DFT results

With r2SCAN, we obtain for the Au_{Hg} defect in Cd3HgSe4 (Pmn2_1) (1/4 substitution) a lattice parameter a of 8.630 Å, a cell parameter along the b axis of 7.502 Å, a c of 7.112 Å, an average of the 4 shortest interatomic distances from the doping site of 2.596 Å and a change in cell volume per atom of -0.900 %. With r2SCAN, we obtain for Y8GaP3Se4 (R-3m) a lattice parameter a of 8.115 Å and a c of 20.12 Å. Calculations on the Hf_{La} defect in LaY3O6 (R3) (1/4 substitution) with r2SCAN yield a lattice parameter a of 5.872 Å, a c of 14.91 Å, an average of the 6 shortest interatomic distances from the doping site of 2.224 Å and a change in cell volume per atom of -2.407 %. With r2SCAN, we obtain for Mn substituting for Fe in WFe2Ni (P4/mmm) (1 in 16) a lattice parameter a of 3.607 Å, a c of 3.655 Å, an average of the 12 shortest interatomic distances from the doping site of 2.570 Å and a change in cell volume per atom of 0.274 %. Calculations on the Mg_{Mn} defect in Mn3Fe2Si3 (P6_3/mcm) (1/12 substitution) with PBEsol (remark: doubtful) yield a lattice parameter a of 6.670 Å, a c of 4.618 Å, an average of the 15 shortest interatomic distances from the doping site of 2.756 Å and a change in cell volume per atom of 4.223 %. Calculations on the Bi_{Te} defect (site 7 of 8) in Sb6SeTe8 (P3m1) (1/32 substitution) with r2SCAN+D3(BJ) yield a lattice parameter a of 4.242 Å, an average of the 3 shortest interatomic distances from the doping site of 3.014 Å and a change in cell volume per atom of -0.466 %. With r2SCAN, we obtain for the Zn_{Cd} defect (site 2 of 2) in Cd2AlBiO6 (R3) (1/8 substitution) a lattice parameter a of 5.340 Å, a c of 14.87 Å, an average of the 6 shortest interatomic distances from the doping site of 2.241 Å and a change in cell volume per atom of -1.417 %. Calculations on InGaBi2 (C2/m) with PBEsol yield a lattice parameter a of 6.850 Å, a cell parameter along the b axis of 5.440 Å, a c of 11.69 Å, a crystallographic density D_x of 9.206 g/cm³, an average nearest-neighbor distance of 2.870 Å and a β (conventional cell) of 93.49 °. Calculations on the Bi_{Te} defect in Ba2SeTe (R-3m) (1/7 substitution) with r2SCAN yield a lattice parameter a of 4.836 Å, a c of 23.96 Å, an average of the 6 shortest interatomic distances from the doping site of 3.545 Å and a change in cell volume per atom of 0.518 %. Calculations on the Cu_{Ag} defect in AgGa6Sn (P4/mmm) (1/4 substitution) with r2SCAN yield a lattice parameter a of 4.266 Å, a c of 8.275 Å, an average of the 12 shortest interatomic distances from the doping site of 2.848 Å and a change in cell volume per atom of -1.225 %. Calculations on Ti3V2C5 (C2/m) with r2SCAN yield a lattice parameter a of 9.504 Å, a cell parameter along the b axis of 4.249 Å and a c of 6.717 Å. Calculations on Zr3Co2Sn3 (P-62m) with r2SCAN yield a lattice parameter a of 7.214 Å, a c of 3.372 Å, a crystallographic density D_x of 8.170 g/cm³, an average nearest-neighbor distance of 2.746 Å and a mean Co–neighbor distance (9 nearest neighbors) of 2.756 Å. Calculations on In4AlAs5 (Cm) with r2SCAN yield a lattice parameter a of 7.367 Å, a cell parameter along the b axis of 21.28 Å, a c of 4.255 Å, a crystallographic density D_x of 5.251 g/cm³, an average nearest-neighbor distance of 2.567 Å and a mean Al–neighbor distance (4 nearest neighbors) of 2.484 Å. With PBEsol, we obtain for Fr3TeSe (P3) a lattice parameter a of 9.712 Å and a c of 5.886 Å. Calculations on the Nb_{V} defect in Ti2V2GeSi (P4mm) (1/8 substitution) with r2SCAN yield a lattice parameter a of 3.569 Å, a c of 7.025 Å, an average of the 8 shortest interatomic distances from the doping site of 2.602 Å and a change in cell volume per atom of 1.723 %. With r2SCAN, we obtain for the Si_{Ga} defect (4-fold site) in Y2AgCu4Ga3 (C222) (1/9 substitution) a lattice parameter a of 5.855 Å, a cell parameter along the b axis of 5.842 Å, a c of 10.02 Å, an average of the 4 shortest interatomic distances from the doping site of 2.399 Å and a change in cell volume per atom of -0.497 %. With r2SCAN, we obtain for Mg14NiSn (Amm2) a lattice parameter a of 9.982 Å, a cell parameter along the b axis of 6.313 Å and a c of 10.79 Å. With r2SCAN, we obtain for the As_{Si} defect (site 2 of 2) in CaSi3 (I4/mmm) (1/48 substitution) a lattice parameter a of 7.234 Å, a c of 11.37 Å, an average of the 5 shortest interatomic distances from the doping site of 2.685 Å and a change in cell volume per atom of 0.340 %. With r2SCAN, we obtain for the Ga_{W} defect in tetragonal barium tungstate (1/4 substitution) a lattice parameter a of 5.657 Å, a c of 12.74 Å, an average of the 4 shortest interatomic distances from the doping site of 1.847 Å and a change in cell volume per atom of 0.744 %. With r2SCAN, we obtain for Mg2InCr3S8 (R-3m) (remark: not the ground state) a lattice parameter a of 7.269 Å and a c of 18.12 Å. Calculations on RaCd2As2 (P-3m1) with r2SCAN yield a lattice parameter a of 4.580 Å and a c of 7.939 Å. With r2SCAN, we obtain for Ni4Cu5 (I4/mmm) a lattice parameter a of 7.465 Å, a c of 3.546 Å, a crystallographic density D_x of 9.286 g/cm³, an average nearest-neighbor distance of 2.446 Å and a shortest interatomic contact of 2.395 Å. Calculations on CdHg2Se2Te (Cm) with r2SCAN yield a lattice parameter a of 7.709 Å, a cell parameter along the b axis of 13.34 Å and a c of 7.305 Å. Calculations on the Hg_{In} defect in Ir3InB (R-3m) (1/7 substitution) with r2SCAN yield a lattice parameter a of 5.857 Å, a c of 7.174 Å, an average of the 12 shortest interatomic distances from the doping site of 2.981 Å and a change in cell volume per atom of 0.137 %.